zinc-blende GaP in F-43m, N on P's site next to interstitial H, charge -1, C2v symmetry, atom: the defect's H, with 2 Ga as neighbours
functional: r²SCAN
remark: the cell may be too small
largest principal self-force constant with all other atoms frozen: 6.50 eV/Å²
on-site IFC (intermediate axis, other atoms fixed): 4.98 eV/Å²
on-site force constant along the softest direction (all other atoms fixed): 2.23 eV/Å²
harmonic ZPE(H) − ZPE(D): 59 meV

carbon (C) in Fd$\bar{3}$m, native carbon interstitial (C$_{i}$), charge -1, D2 but nearly D2d symmetry, atom: the defect's C, with 3 C as neighbours
functional: r²SCAN
largest principal self-force constant with all other atoms frozen: 101.2 eV/Å²
on-site IFC (intermediate axis, other atoms fixed): 73.8 eV/Å²
on-site force constant along the softest direction (all other atoms fixed): 7.57 eV/Å²

wurtzite gallium(III) nitride in P6$_{3}$mc, oxygen interstitial (O$_{i}$), charge -2, C3v symmetry, atom: the defect's O, with 3 Ga and 1 N as neighbours
functional: r²SCAN
largest principal self-force constant with all other atoms frozen: 22.1 eV/Å²
on-site IFC (intermediate axis, other atoms fixed): 21.4 eV/Å²
on-site force constant along the softest direction (all other atoms fixed): 14.0 eV/Å²

gallium antimonide-I, beryllium-hydrogen pair (Be$_{Ga}$–H$_{i}$), charge 0, C3v symmetry, atom: the defect's Be, with 1 H and 3 Sb as neighbours
functional: r²SCAN
largest principal self-force constant with all other atoms frozen: 7.34 eV/Å²
on-site IFC (intermediate axis, other atoms fixed): 7.34 eV/Å²
on-site force constant along the softest direction (all other atoms fixed): 4.53 eV/Å²

zinc-blende AlAs in F-43m, Be on Al's site next to Si on Al's site, charge 0, Cs symmetry, atom: the defect's Si, with 4 As as neighbours
functional: r²SCAN
largest principal self-force constant with all other atoms frozen: 12.3 eV/Å²
on-site IFC (intermediate axis, other atoms fixed): 11.8 eV/Å²
on-site force constant along the softest direction (all other atoms fixed): 11.6 eV/Å²

bixbyite In2O3 in Ia-3, Ge on In's site next to Si on In's site, charge +2, C1 symmetry, atom: the defect's Si, with 4 O as neighbours
functional: r²SCAN
largest principal self-force constant with all other atoms frozen: 34.6 eV/Å²
on-site IFC (intermediate axis, other atoms fixed): 32.5 eV/Å²
on-site force constant along the softest direction (all other atoms fixed): 29.6 eV/Å²

ordered Hf$_{0.5}$Zr$_{0.5}$O$_{2}$ in Pc, nitrogen-titanium pair (NO–TiHf), polar orthorhombic phase, Hf and Zr in alternate (001) planes, charge +1, at a 3-fold site of O, C1 symmetry, atom: the defect's N, with 1 O, 1 Ti, 1 Hf and 1 Zr as neighbours
functional: r²SCAN
largest principal self-force constant with all other atoms frozen: 23.5 eV/Å²
on-site IFC (intermediate axis, other atoms fixed): 14.7 eV/Å²
on-site force constant along the softest direction (all other atoms fixed): 8.79 eV/Å²

Cu2O in Pn-3m, N on O's site next to interstitial H, charge 0, Cs symmetry, atom: the defect's H, with 1 N and 2 Cu as neighbours
functional: r²SCAN
remark: the structure may be metastable in r2SCAN
largest principal self-force constant with all other atoms frozen: 30.9 eV/Å²
on-site IFC (intermediate axis, other atoms fixed): 2.82 eV/Å²
on-site force constant along the softest direction (all other atoms fixed): 1.98 eV/Å²
harmonic ZPE(H) − ZPE(D): 79 meV